DFT results

Within r2SCAN + SOC, holes in trilithium tantalate (Li3TaO4) (space group #13) is found to have a highest power factor over relaxation time (300 K) of 9.7 ×10¹⁰ W/(m K² s), a highest power factor over relaxation time (600 K) of 16 ×10¹⁰ W/(m K² s) and a highest power factor over relaxation time (900 K) of 18 ×10¹⁰ W/(m K² s).
Electrons in Hf2N2S (space group Immm) was studied in HSE06 + SOC, where its highest power factor over relaxation time (300 K) equals 17 ×10¹⁰ W/(m K² s), its highest power factor over relaxation time (600 K) equals 51 ×10¹⁰ W/(m K² s) and its highest power factor over relaxation time (900 K) equals 86 ×10¹⁰ W/(m K² s).
Within r2SCAN + SOC, holes in SrZr2F10 (strontium zirconium fluoride) (space group #15) (remark: The holes are so heavy that they may hop rather than move in bands, which the calculation assumes) is found to have a highest power factor over relaxation time (300 K) of 5.3 ×10¹⁰ W/(m K² s), a highest power factor over relaxation time (600 K) of 4.8 ×10¹⁰ W/(m K² s) and a highest power factor over relaxation time (900 K) of 4.0 ×10¹⁰ W/(m K² s).
Holes in pyrite-type ruthenium ditelluride was studied in HSE06 + SOC, where its highest power factor over relaxation time (300 K) equals 31 ×10¹⁰ W/(m K² s), its highest power factor over relaxation time (600 K) equals 53 ×10¹⁰ W/(m K² s) and its highest power factor over relaxation time (900 K) equals 63 ×10¹⁰ W/(m K² s).
Within HSE06 + SOC, holes in zinc germanium diarsenide (ZnGeAs2) (space group #115) is found to have a highest power factor over relaxation time (300 K) of 7.1 ×10¹⁰ W/(m K² s), a highest power factor over relaxation time (600 K) of 27 ×10¹⁰ W/(m K² s) and a highest power factor over relaxation time (900 K) of 58 ×10¹⁰ W/(m K² s).
Within r2SCAN + SOC, electrons in MoSSe3W (space group #187) (remark: The undoped crystal's own electrons and holes change the coefficient by 10 μV/K or more up to 10¹⁸ per cm³ at 600 K and up to 10¹⁹ at 900 K, and the second set's often at heavier doping and lower temperature too. Those values hang on the gap, and on giving electrons and holes the same relaxation time. r2SCAN usually makes a gap too narrow. HSE06 gives these bands a gap of 0.79 eV) is found to have a highest power factor over relaxation time (with a coefficient of at least 100 microvolt per K, 300 K) of 4.2 ×10¹⁰ W/(m K² s) and a highest power factor over relaxation time (with a coefficient of at least 100 microvolt per K, 600 K) of 8.3 ×10¹⁰ W/(m K² s).
Electrons in tungsten(IV) selenide (WSe2) (space group #186) was studied in r2SCAN + SOC (remark: The undoped crystal's own electrons and holes change the coefficient by 10 μV/K or more up to 10¹⁸ per cm³ at 900 K, and the second set's often at heavier doping and lower temperature too. Those values hang on the gap, and on giving electrons and holes the same relaxation time. r2SCAN usually makes a gap too narrow. HSE06 gives these bands a gap of 1.46 eV), where its highest power factor over relaxation time (with a coefficient of at least 100 microvolt per K, 300 K) equals 14 ×10¹⁰ W/(m K² s).
Holes in Bi10Mo3O24 (bismuth molybdenum oxide) (space group #5) was studied in HSE06 + SOC (remark: The holes are so heavy that they may hop rather than move in bands, which the calculation assumes), where its highest power factor over relaxation time (300 K) equals 5.5 ×10¹⁰ W/(m K² s) and its highest power factor over relaxation time (600 K) equals 7.1 ×10¹⁰ W/(m K² s).
Within HSE06 + SOC, electrons in Zr2NiP2 (space group P63/mmc) is found to have a highest power factor over relaxation time (300 K) of 4.9 ×10¹⁰ W/(m K² s).
Within HSE06 + SOC, electrons in Ge2SeTe (space group #166) is found to have a highest power factor over relaxation time (with a coefficient of at least 100 microvolt per K, 300 K) of 67 ×10¹⁰ W/(m K² s).
Within r2SCAN + SOC, holes in cubic La2O3 (space group Ia-3) is found to have a highest power factor over relaxation time (900 K) of 6.9 ×10¹⁰ W/(m K² s).
Within r2SCAN + SOC, electrons in AgAuSe3Te (space group #11) (remark: The undoped crystal's own electrons and holes change the coefficient by 10 μV/K or more up to 10¹⁹ per cm³ at 300 K, up to 10²⁰ at 600 K and up to 10²⁰ at 900 K, and the second set's often at heavier doping and lower temperature too. Those values, of which some even have their sign reversed, hang on the overlap, and on giving electrons and holes the same relaxation time. r2SCAN can close a real gap. HSE06 gives these bands a gap of 0.28 eV) is found to have a highest power factor over relaxation time (300 K) of 10 ×10¹⁰ W/(m K² s), a highest power factor over relaxation time (600 K) of 28 ×10¹⁰ W/(m K² s) and a highest power factor over relaxation time (900 K) of 44 ×10¹⁰ W/(m K² s).